DFT results

Formula & Space group & System & Method & Remark & Result & experimental value \\
\hline
zincblende Ge0.5Si0.5 & - & chromium interstitial & HSE06 & a lower state may be missing; a less sure level; may be too deep; less sure for a partly filled d or f shell; this method missed its lab check & ε(1+/0) − E_v 1.06 eV; E_c − ε(1+/0) 0.03 eV & - \\
Si & - & zirconium interstitial, net magnetization 3 μB (q = +1), 2 μB (q = 0) & DD-r²SCAN & the spin is unsure & ε(1+/0) − E_v 0.83 eV; E_c − ε(1+/0) 0.32 eV & Si (Fd-3m): defect level below the conduction band 0.42 eV (single crystal, for Zr, donor, interstitial, DLTS) \\
CuAu-I ordered In0.5Ga0.5As & P-4m2, no. 115 & gallium-site platinum, net magnetization 0 μB (q = +1), 1 μB (q = 0) & DD-r²SCAN & the spin is unsure & ε(1+/0) − E_v 0.19 eV; E_c − ε(1+/0) 0.46 eV & - \\
monoclinic As2Se3 & P21/c, no. 14 & titanium interstitial & r²SCAN+rVV10 with HSE06 band edges & a lower state may be missing; less sure for a partly filled d or f shell; a charge may not be stable; an unsure finite-size correction & ε(4+/3+) − E_v 0.09 eV; E_c − ε(4+/3+) 1.91 eV & - \\
2H-MoS2 & P63/mmc, no. 194 & molybdenum-site carbon & G0W0@r²SCAN + r²SCAN+rVV10 relaxation energies & not converged with the cell's size; not checked against measurements & ε(0/1-) − E_v 0.51 eV & - \\
InGaZnO4 (indium gallium zinc oxide) & P2/m, no. 10 & gallium-site vanadium, ordered cation arrangement, most stable geometry at each charge q & DD-r²SCAN & not checked against measurements & ε(1+/0) − E_v 2.83 eV; pressure coefficient of the (+1/0) transition level relative to the valence band maximum -4 meV/GPa; pressure coefficient of E_C − ε(+1/0) 27 meV/GPa & - \\
YAG (Y3Al5O12) & Ia-3d & P on Y's site & DD-RSH-CAM & the host's gap may be too wide & ε(2+/0) − E_v 4.23 eV; E_c − ε(2+/0) 3.86 eV & - \\
Ga_Se in free-standing monolayer 2H-MoSe2 & - & - & r²SCAN+rVV10 & such values missed their lab check & ε(1+/0) − E_v 0.13 eV; E_c − ε(1+/0) 1.44 eV; vacuum-referenced (+1/0) charge transition level -5.45 eV; ε(0/1-) − E_v 0.90 eV; E_c − ε(0/1-) 0.67 eV; vacuum-referenced (0/-1) charge transition level -4.68 eV & - \\
Al7BN8 & Cm & Ge on Al's site, an ordered alloy, on the 4b site with 4 N neighbours at a mean 1.88 Å & DD-RSH-CAM & a lower state may be missing; this method missed its lab check & ε(1+/1-) − E_v 4.58 eV; E_c − ε(1+/1-) 1.33 eV & - \\
ordered Sc0.125Al0.875N & Cm, no. 8 & arsenic interstitial, alloy with ordered site occupancies & HSE06 & a lower state may be missing; an unsure finite-size correction; the host's gap may be too narrow; this method missed its lab check & ε(5+/3+) − E_v 1.38 eV; E_c − ε(5+/3+) 4.00 eV & - \\
wurtzite AlN & P63mc & Si on Al's site next to interstitial N, in its lowest form at each charge & r2SCAN & the pair may not be bound; not checked against measurements & ε(2+/1+) − E_v 0.79 eV; pressure coefficient of the (+2/+1) transition level relative to the valence band maximum -13 meV/GPa; pressure coefficient of E_C − ε(+2/+1) 55 meV/GPa & - \\
α-quartz SiO2 & P3221, no. 154 & copper interstitial, total magnetization (μB): 1 for q = 0, 0 for q = -1, metastable minimum for q = -1 & r2SCAN & one charge is never the lowest (negative U); this method missed its lab check & ε(0/1-) − E_v 4.87 eV; E_c − ε(0/1-) 1.74 eV & - \\
beta-Ga2O3 & - & oxygen-site sulfur, at the 4i position with 3 Ga nearest neighbours at 1.91 Å on average & DD-RSH-CAM & the host's gap may be too wide & ε(2+/0) − E_v 2.62 eV; E_c − ε(2+/0) 3.13 eV & - \\
cubic Sc2O3 & Ia-3, no. 206 & oxygen-site fluorine, ground-state structure at each charge state q & DD-r²SCAN & not checked against measurements & ε(0/1-) − E_v 6.05 eV; pressure coefficient of the (0/-1) transition level relative to the valence band maximum 20 meV/GPa; pressure coefficient of E_C − ε(0/-1) -12 meV/GPa & - \\
3C-SiC & F-43m & interstitial C, in its lowest form at each charge & DD-r²SCAN & the spin is unsure; not checked against measurements & ε(1+/0) − E_v 1.77 eV; pressure coefficient of the (+1/0) transition level relative to the valence band maximum 8 meV/GPa; pressure coefficient of E_C − ε(+1/0) -10 meV/GPa & - \\
freestanding 2H-WS2 monolayer with one W vacancy & - & - & r²SCAN+rVV10 + SOC & such values missed their lab check & ε(1+/0) − E_v -0.38 eV; E_c − ε(1+/0) 2.09 eV; vacuum-referenced (+1/0) charge transition level -6.10 eV; ε(0/1-) − E_v 0.89 eV; E_c − ε(0/1-) 0.82 eV; vacuum-referenced (0/-1) charge transition level -4.84 eV & - \\